Formula & Space group & Case & experiment & Method & Remark & Calculated width of the largest electronic gap close to EF [eV] & Calculated gap between the highest occupied and lowest unoccupied levels [eV] \\
\hline
Y3Sc2AlPN5 & P1, triclinic & distant dopant pair & - & r²SCANh & - & 1.487 & 1.487 \\
Ge & P43212 & W substituting for Ge (site 1 of 2), 1 in 48 & - & TASK & - & 0.773 & 0.773 \\
CdZnGeO4 & Cm, monoclinic & neutral oxygen vacancy defect (site 2 of 8), calculated in a cell of 28 atoms & - & r²SCAN+D3(BJ)-ATM & - & 1.776 & 1.776 \\
InSnBr3 & R3c, rhombohedral & substitutional cadmium impurity at the indium site, 1-in-6 replacement & - & LDA & - & 1.224 & 0.000 \\
MgZn6O7 & Imm2, orthorhombic & neutral oxygen vacancy defect (site 1 of 4), calculated in a cell of 28 atoms & - & PBEsol & - & 0.852 & 0.852 \\
SnTeS4 & - & neutral tin vacancy defect in a sheet, calculated in a cell of 36 atoms & - & HISS+SOC & doubtful & 0.879 & 0.879 \\
In3Al3P2As4 & P3m1 & neutral As-on-In antisite (site 2 of 3), 48-atom cell & - & Hartree-Fock & - & 4.805 & 4.805 \\
cinnabar CdTe & P3121 & Mg substituting for Cd, 1 in 12 & undoped CdTe (F-43m): band gap = 1.5 eV (bulk) & HSEsol & - & 1.062 & 1.062 \\